compound, space group, case, functional, result
RuAcSi, "P4/nmm, No. 129", -, r²SCAN, D_calc 8.16 g/cc; E_compound − E_competing phases -21 meV/atom; energy of cohesion 5.60 eV per atom; density of states at the Fermi level 0.64 per eV per atom
YZrRh2, Pm-3m, -, r2SCAN+rVV10, atomic volume 19 Å³ per atom
HS–Si–CH2–Si–NH2 surface dimer under −1% strain, -, -, GGA-PBE, combined strain and steric hindrance energy 0.80 eV per dimer
AuBO3, C2/c, -, r2SCAN+rVV10, atomic volume 12 Å³ per atom
Cd knocked out of GaSb at −2% strain, -, -, GGA-PBEsol, FP formation energy 2.41 eV
Zr2Hf, "P-6m2, No. 187", (11-22) surface plane, r²SCAN, WF 3.7 eV
threefold vacancy beside Ge in ZrO2 at Δμ(O) = −3 eV, -, -, HSE, optical ionization energy of the first trapped electron 3.64 eV; correlation energy U of the defect center -0.556 eV; binding energy 0.580 eV
AuRaAs, "Cmcm, No. 63", -, HSE, calculated E_g (direct) 0.39 eV